{"formula": "Be4 Cd1 Te5", "sg": "I-4", "case": "temperature: 300", "xc": "Boltzmann equation in r²SCAN+rVV10", "average lattice thermal conductivity at 300 K from the Boltzmann transport equation with r2SCAN [W m⁻¹ K⁻¹]": 11.84, "minimum principal component of κph(300 K) from the BTE at the r²SCAN level [W m⁻¹ K⁻¹]": 11.46, "anisotropy factor κ_lat(max)/κ_lat(min) at T = 300 K from the BTE with the r2SCAN meta-GGA": 1.05, "mean fractional phonon linewidth ⟨Γ/ω⟩ at T = 300 K from vdW-corrected r²SCAN [%]": 0.6}
{"formula": "NdPdCl", "sg": "P-3m1", "case": "temperature: 300", "xc": "Boltzmann equation in r²SCAN+rVV10", "average lattice thermal conductivity at 300 K from the Boltzmann transport equation with r2SCAN [W m⁻¹ K⁻¹]": 1.55, "minimum principal component of κph(300 K) from the BTE at the r²SCAN level [W m⁻¹ K⁻¹]": 0.53, "lattice thermal conductivity anisotropy κ_max/κ_min at 300 K (dispersion-corrected r2SCAN)": 3.86, "mean fractional phonon linewidth ⟨Γ/ω⟩ at T = 300 K from vdW-corrected r²SCAN [%]": 3.1, "r2SCAN BTE coherent share of κ_lat at 300 K [%]": 8.00}
{"formula": "CuBeGaSe3", "sg": "I-42d", "case": "temperature: 300", "xc": "Boltzmann equation in r²SCAN", "average lattice thermal conductivity at 300 K from the Boltzmann transport equation with r2SCAN [W m⁻¹ K⁻¹]": 8.94, "smallest principal value of the lattice thermal conductivity tensor at 300 K calculated with the r²SCAN functional [W m⁻¹ K⁻¹]": 7.37, "maximum-to-minimum directional phonon thermal conductivity ratio at 300 K from the r²SCAN functional": 1.32, "mean phonon Γ/ω (r2SCAN, 300 K) [%]": 1.2, "r2SCAN BTE coherent share of κ_lat at 300 K [%]": 2.47}
{"formula": "Mg3ZnSe4", "sg": "P-43m", "case": "temperature: 300, grain: 1", "xc": "Boltzmann equation in r²SCAN", "average lattice thermal conductivity at 300 K from the Boltzmann transport equation with r2SCAN [W m⁻¹ K⁻¹]": 16.21, "minimum principal component of κph(300 K) from the BTE at the r²SCAN level [W m⁻¹ K⁻¹]": 16.21, "anisotropy factor κ_lat(max)/κ_lat(min) at T = 300 K from the BTE with the r2SCAN meta-GGA": 1.00, "mean phonon Γ/ω at 300 K (r2SCAN BTE) [%]": 0.78, "r2SCAN BTE coherent share of κ_lat at 300 K [%]": 1.01, "orientationally averaged lattice thermal conductivity κ_lat for 1 nm grains at 300 K from the Boltzmann transport equation with r2SCAN [W m⁻¹ K⁻¹]": 0.561}
{"formula": "Si1 Te4 Zn2", "sg": "I-42m", "xc": "Boltzmann equation in r²SCAN", "average lattice thermal conductivity at 300 K from the Boltzmann transport equation with r2SCAN [W m⁻¹ K⁻¹]": 5.44, "minimum principal component of κph(300 K) from the BTE at the r²SCAN level [W m⁻¹ K⁻¹]": 4.70, "anisotropy factor κ_lat(max)/κ_lat(min) at T = 300 K from the BTE with the r2SCAN meta-GGA": 1.47, "mean phonon Γ/ω at 300 K (r2SCAN BTE) [%]": 1.00, "r2SCAN BTE coherent share of κ_lat at 300 K [%]": 1.00}
{"formula": "Al4SiC4", "sg": "Pnma", "case": "temperature: 300", "xc": "Boltzmann equation in r²SCAN", "average lattice thermal conductivity at 300 K from the Boltzmann transport equation with r2SCAN [W m⁻¹ K⁻¹]": 17.77, "minimum principal component of κph(300 K) from the BTE at the r²SCAN level [W m⁻¹ K⁻¹]": 16.55, "anisotropy factor κ_lat(max)/κ_lat(min) at T = 300 K from the BTE with the r2SCAN meta-GGA": 1.13, "mean phonon Γ/ω (r2SCAN, 300 K) [%]": 1.8, "relative coherence contribution to the lattice thermal conductivity at 300 K (r2SCAN) [%]": 4.29}
{"formula": "Sc2 Si1 Te1", "sg": "P6_3/mmc", "case": "temperature: 300", "xc": "Boltzmann equation in r²SCAN", "remark": "without scattering by electrons; metallic, and in good metals electrons carry most of the heat; the lattice part leaves out scattering by electrons, so may be too high", "average lattice thermal conductivity at 300 K from the Boltzmann transport equation with r2SCAN [W m⁻¹ K⁻¹]": 7.95, "smallest principal value of the lattice thermal conductivity tensor at 300 K calculated with the r²SCAN functional [W m⁻¹ K⁻¹]": 7.70, "maximum-to-minimum directional phonon thermal conductivity ratio at 300 K from the r²SCAN functional": 1.05}
{"formula": "Hf3 O8 Sn1", "sg": "P1", "case": "temperature: 300, grain: 20", "xc": "Boltzmann equation in r²SCAN", "average lattice thermal conductivity at 300 K from the Boltzmann transport equation with r2SCAN [W m⁻¹ K⁻¹]": 6.88, "minimum principal component of κph(300 K) from the BTE at the r²SCAN level [W m⁻¹ K⁻¹]": 5.85, "anisotropy factor κ_lat(max)/κ_lat(min) at T = 300 K from the BTE with the r2SCAN meta-GGA": 1.31, "mean phonon Γ/ω at 300 K (r2SCAN BTE) [%]": 1.72, "r2SCAN BTE coherent share of κ_lat at 300 K [%]": 4.71, "r2SCAN orientationally averaged lattice thermal conductivity κ_lat for 20 nm grains at 300 K [W m⁻¹ K⁻¹]": 2.92}